Computed values

| Formula | System | Method | Remark | Infrared intensity (per cell, summed over both in-plane directions) [km/mol] |
|---|---|---|---|---|
| α-cristobalite SiO2(101) with 4.9 single silanols per nm² | band of the bend of OH bonded to Si (3 modes per cell) at the reacting site after the step O-H* + Mo(NMe2)4 → O-Mo(NMe2)3* + HNMe2, 1.6 nm² cell | GGA-PBEsol | not checked against measurements; the product may have lower forms; rough, from few k-points | 120 |